Simulation summary

a collision-limit estimate on r²SCAN-D4//PBE0-D3(BJ) gives the gas-phase reaction SiCl3(OPh) → SiCl3 + OPh (remark: not checked against measurements) a log10 of the upper limit to the high-pressure-limit rate constant (s⁻¹) at 200 °C of -21.8, a log10 of the upper limit to the high-pressure-limit rate constant (s⁻¹) at 300 °C of -14.5 and a log10 of the upper limit to the high-pressure-limit rate constant (s⁻¹) at 400 °C of -9.4. a collision-limit estimate on ωB97M-V//PBE0-D3(BJ) gives the gas-phase reaction SnCl2(OMe2) → SnCl2 + Me2O (remark: not checked against measurements) a log10 of the upper limit to the high-pressure-limit rate constant (s⁻¹) at 200 °C of 9.6, a log10 of the upper limit to the high-pressure-limit rate constant (s⁻¹) at 300 °C of 11.0 and a log10 of the upper limit to the high-pressure-limit rate constant (s⁻¹) at 400 °C of 11.9. a collision-limit estimate on ωB97M(2)//PBE0-D3(BJ) predicts that the gas-phase reaction AsMe2(OEt) → AsMe2 + OEt (remark: not checked against measurements) has a log10 of the upper limit to the high-pressure-limit rate constant (s⁻¹) at 200 °C of -14.2, a log10 of the upper limit to the high-pressure-limit rate constant (s⁻¹) at 300 °C of -8.3 and a log10 of the upper limit to the high-pressure-limit rate constant (s⁻¹) at 400 °C of -4.2. a collision-limit estimate on r²SCAN-D4//PBE0-D3(BJ) gives the gas-phase reaction WOF4(NMe3) → WOF4 + NMe3 (remark: not checked against measurements) a log10 of the upper limit to the high-pressure-limit rate constant (s⁻¹) at 200 °C of 6.6, a log10 of the upper limit to the high-pressure-limit rate constant (s⁻¹) at 300 °C of 8.6 and a log10 of the upper limit to the high-pressure-limit rate constant (s⁻¹) at 400 °C of 10.0. a collision-limit estimate on CCSD(T)//PBE0-D3(BJ) gives the gas-phase reaction BiMe2(OMe) → BiMe2 + OMe (remark: not checked against measurements) a log10 of the upper limit to the high-pressure-limit rate constant (s⁻¹) at 200 °C of -9.6, a log10 of the upper limit to the high-pressure-limit rate constant (s⁻¹) at 300 °C of -4.7 and a log10 of the upper limit to the high-pressure-limit rate constant (s⁻¹) at 400 °C of -1.3. a collision-limit estimate on r²SCAN-D4//PBE0-D3(BJ) gives the gas-phase reaction SiMe3Et → SiMe3 + Et (remark: not checked against measurements) a log10 of the upper limit to the high-pressure-limit rate constant (s⁻¹) at 200 °C of -17.1, a log10 of the upper limit to the high-pressure-limit rate constant (s⁻¹) at 300 °C of -10.7 and a log10 of the upper limit to the high-pressure-limit rate constant (s⁻¹) at 400 °C of -6.2. a collision-limit estimate on CCSD(T)//PBE0-D3(BJ) predicts that the gas-phase reaction Sn(NH2)3(NMe2) → Sn(NH2)3 + NMe2 (remark: not checked against measurements) has a log10 of the upper limit to the high-pressure-limit rate constant (s⁻¹) at 200 °C of -8.7, a log10 of the upper limit to the high-pressure-limit rate constant (s⁻¹) at 300 °C of -3.8 and a log10 of the upper limit to the high-pressure-limit rate constant (s⁻¹) at 400 °C of -0.3. a collision-limit estimate on ωB97M(2)//PBE0-D3(BJ) predicts that the gas-phase reaction Mg(vinyl)2 → Mg(vinyl) + vinyl (remark: not checked against measurements) has a log10 of the upper limit to the high-pressure-limit rate constant (s⁻¹) at 200 °C of -14.8, a log10 of the upper limit to the high-pressure-limit rate constant (s⁻¹) at 300 °C of -9.0 and a log10 of the upper limit to the high-pressure-limit rate constant (s⁻¹) at 400 °C of -4.9. a collision-limit estimate on PBE0-D3(BJ) predicts that the gas-phase reaction Zn(nPr)2 → Zn(nPr) + nPr (remark: not checked against measurements) has a log10 of the upper limit to the high-pressure-limit rate constant (s⁻¹) at 200 °C of -9.0, a log10 of the upper limit to the high-pressure-limit rate constant (s⁻¹) at 300 °C of -3.8 and a log10 of the upper limit to the high-pressure-limit rate constant (s⁻¹) at 400 °C of -0.2. a collision-limit estimate on ωB97M(2)//PBE0-D3(BJ) predicts that the gas-phase reaction Pd(acac)2 → Pd(acac) + acac (acac: acetylacetonato) (remark: not checked against measurements) has a log10 of the upper limit to the high-pressure-limit rate constant (s⁻¹) at 200 °C of -17.3, a log10 of the upper limit to the high-pressure-limit rate constant (s⁻¹) at 300 °C of -10.4 and a log10 of the upper limit to the high-pressure-limit rate constant (s⁻¹) at 400 °C of -5.5. a collision-limit estimate on PBE0-D3(BJ) predicts that the gas-phase reaction Al(SiMe3)3 → Al(SiMe3)2 + SiMe3 (remark: not checked against measurements) has a log10 of the upper limit to the high-pressure-limit rate constant (s⁻¹) at 200 °C of -10.1, a log10 of the upper limit to the high-pressure-limit rate constant (s⁻¹) at 300 °C of -5.0 and a log10 of the upper limit to the high-pressure-limit rate constant (s⁻¹) at 400 °C of -1.4. a collision-limit estimate on r²SCAN-D4//PBE0-D3(BJ) gives the gas-phase reaction SiMeF3 → SiMeF2 + F (remark: not checked against measurements) a log10 of the upper limit to the high-pressure-limit rate constant (s⁻¹) at 200 °C of -55.7, a log10 of the upper limit to the high-pressure-limit rate constant (s⁻¹) at 300 °C of -42.9 and a log10 of the upper limit to the high-pressure-limit rate constant (s⁻¹) at 400 °C of -33.8. a collision-limit estimate on r²SCAN-D4//PBE0-D3(BJ) predicts that the gas-phase reaction V(O)H3 → V(O)H2 + H (remark: not checked against measurements) has a log10 of the upper limit to the high-pressure-limit rate constant (s⁻¹) at 200 °C of -7.5, a log10 of the upper limit to the high-pressure-limit rate constant (s⁻¹) at 300 °C of -3.2 and a log10 of the upper limit to the high-pressure-limit rate constant (s⁻¹) at 400 °C of -0.1. a collision-limit estimate on ωB97M(2)//PBE0-D3(BJ) gives the gas-phase reaction ZrCl3(NH2) → ZrCl2(NH2) + Cl (remark: not checked against measurements) a log10 of the upper limit to the high-pressure-limit rate constant (s⁻¹) at 200 °C of -36.7, a log10 of the upper limit to the high-pressure-limit rate constant (s⁻¹) at 300 °C of -27.5 and a log10 of the upper limit to the high-pressure-limit rate constant (s⁻¹) at 400 °C of -21.0. a collision-limit estimate on ωB97M(2)//PBE0-D3(BJ) predicts that the gas-phase reaction Hf(NHtBu)(NMe2)3 → Hf(NMe2)3 + NHtBu (remark: not checked against measurements) has a log10 of the upper limit to the high-pressure-limit rate constant (s⁻¹) at 200 °C of -27.6, a log10 of the upper limit to the high-pressure-limit rate constant (s⁻¹) at 300 °C of -19.2 and a log10 of the upper limit to the high-pressure-limit rate constant (s⁻¹) at 400 °C of -13.4. a collision-limit estimate on ωB97M-V//PBE0-D3(BJ) predicts that the gas-phase reaction Mg(acac)2(NMe3) → Mg(acac)2 + NMe3 (acac: acetylacetonato) (remark: not checked against measurements) has a log10 of the upper limit to the high-pressure-limit rate constant (s⁻¹) at 200 °C of 10.7, a log10 of the upper limit to the high-pressure-limit rate constant (s⁻¹) at 300 °C of 12.0 and a log10 of the upper limit to the high-pressure-limit rate constant (s⁻¹) at 400 °C of 12.9.